[HSE06] PdZnTi4 (Cmmm, no. 65): shear modulus (Hill average) = 64.53 GPa, Young's modulus (Hill average) = 167.3 GPa, Poisson's ratio (Hill average) = 0.296, longitudinal speed of sound in a polycrystal = 5.972 km/s, transverse speed of sound in a polycrystal = 3.212 km/s, elastic Debye temperature = 423.1 K
[PET-MAD-S 1.6 (machine-learned potential)] TaRhBa2O6 (Fm-3m, no. 225) (remark: without LO-TO splitting): top optical phonon = 796 cm⁻¹
[MACE-MPA-0 (machine-learned potential)] Sn8IrZn3 (Pm-3m, no. 221) (remark: without LO-TO splitting): top optical phonon = 129 cm⁻¹
[r²SCAN] NiRu2Sc3 (P4/mmm, no. 123): density of states within about 0.2 eV of the Fermi level = 0.376 states/eV per atom, Drude plasma energy (mean over directions) = 4.612 eV, Drude plasma energy (in the basal plane) = 4.437 eV, Drude plasma energy (along c) = 4.944 eV, resistivity times mean free path, ρλ (mean over directions) = 15.66 10⁻¹⁶ Ω m², resistivity times mean free path, ρλ (in the basal plane) = 16.39 10⁻¹⁶ Ω m²
[SevenNet-l3i5 (machine-learned potential)] Ag2RbKCs2P2 (Pm, no. 6): shear modulus (Hill average) = 5.96 GPa, Young's modulus (Hill average) = 15.71 GPa, highest zone-centre vibration of the computed cell = 285.1 cm⁻¹, Poisson's ratio (Hill average) = 0.319, longitudinal speed of sound in a polycrystal = 2.345 km/s, transverse speed of sound in a polycrystal = 1.210 km/s
[r²SCAN] CdBa2TeO6 (R-3, no. 148), (0001) biaxial strain, ε∥ = +3.6%, ε⊥ = 0: mean distance to the nearest neighbour = 2.181 Å, shortest distance from Ba to its first shell of neighbours = 2.870 Å, longest distance from Ba to its first shell of neighbours = 3.283 Å
[PBEsol+D3(BJ)] Zn3Ba (P4/mmm, no. 123) (remark: doubtful): mean Fermi velocity = 5.115 10⁵ m/s
[PBEsol] SrLi2SiO4 (I-42m, no. 121): computed band gap = 5.2 eV